formula	system	theory	remark	result
the reaction CH3C(CH)O* → CH3C(C)O* + H* on Co(0001)	-	optB88-vdW//rev-vdW-DF2	the same calculation in rev-vdW-DF2 missed its lab check	forward barrier Ea,fwd, referenced to the adsorbed reactant 0.69 eV
the gas-phase dissociation Ni(MeCp)(allyl)⁺ (rearranged) → Ni(MeCp) + allyl⁺	-	ωB97M-V//ωB97X-D3(BJ)	not checked against measurements	fragmentation energy at 0 K 4.32 eV
CH₃C(CH₂)N_ads → CH₂C(CH₂)N_ads + H_ads on silicon-terminated NiSi₂(111)	-	rev-vdW-DF2	this method missed its lab check	forward barrier Ea,fwd, referenced to the adsorbed reactant 1.01 eV
amorphous multicomponent oxide with In, Ga and Zn cations in a mole ratio of 2:2:1	Ga atom (bonded to 4 O at 1.83 to 1.86 Å), non-defective cell, melt-quench realization 1	r2SCAN with semicore states	such values missed their lab check; a learned potential made the glass	⁷¹Ga quadrupole coupling C_Q (eQV_zz/h) -15.2 MHz